Simulation summary

compound; space group; theory; remark; energy relative to the composition-weighted average of Zr₃GeO₈ and Sn₃GeO₈ in their I4̄2m forms [meV per atom]
Zr₂SnGeO₈; I4̄2m; rigid-ion Morse (force field); doubtful: the cell and its end members may not have kept one structure; 24.06